Formula, Symmetry, Case, Theory, Remark, Energy of formation [eV per atom]
orthorhombic Mn2CoPb3, Cmmm, -, AM05, doubtful: it includes the strain energy of another functional's geometry, 0.37
tetragonal Mn2FeCoC4, I-4, -, HSE06 hybrid DFT, doubtful: it includes the strain energy of another functional's geometry, 1.03
orthorhombic Al2TaC2, Immm, -, HSE06 hybrid DFT, -, 0.04
tetragonal CoPt2Ni9, P4/mmm, -, DFT (PBEsol), -, -0.04
VPt3Zn2, P4/mmm, -, PET-MAD-S 1.6 (machine-learned potential), -, -0.62
cubic Ni7Sn, Fm-3m, -, r2SCAN meta-GGA, doubtful: it includes the strain energy of another functional's geometry, 0.00
CaAl2Te4, I422, -, AM05, doubtful: it includes the strain energy of another functional's geometry, -0.72
O3-NaRhO2, -, -, DFT (PBEsol), -, -1.21
hexagonal ZrS, P6_3mc, -, MS0, -, -1.17
orthorhombic C2N2Se, Cmce, -, rVV10, -, 0.60
orthorhombic B4NP2As, Pmm2, -, HSE06+D3(BJ), -, 0.22
tetragonal BaCa3Mg4Bi4H4, I4mm, -, PET-OMAD-S (machine-learned potential), -, -0.59
tetragonal CoPt3Al12, P4/mmm, -, PET-OMat-S (machine-learned potential), -, -0.42
tetragonal Zr3RuZn2, I4/mmm, "I4/mmm configuration, 67% heteroatomic pairs", r2SCAN meta-GGA, -, -0.39
RhAu8, I4/mmm, -, r2SCAN+rVV10, doubtful: it includes the strain energy of another functional's geometry, 0.05
tetragonal ScPdLiAl, I-4m2, -, BEEF-vdW, -, -0.62
monoclinic TiPtS2Te2, P2/m, -, rev-vdW-DF2, -, -0.68
tetragonal VAg6In, P4/mmm, -, HSE06 hybrid DFT, not the ground state, 0.03
trigonal Hf2ZnNi3Al2, P3m1, -, r2SCAN meta-GGA, -, -0.59
Au2In4Sn, I4mm, -, DFT (PBEsol), -, -0.08
tetragonal CaSnO3, P4/mbm, -, r2SCAN meta-GGA, -, -2.46
hexagonal La3CuPbSe7, P6_3, -, PET-OMat-S (machine-learned potential), -, -1.34
rhombohedral Zn2STe, R3m, -, r2SCAN meta-GGA, -, -0.69
trigonal WTiSiC3, P3m1, -, LAK, -, 0.09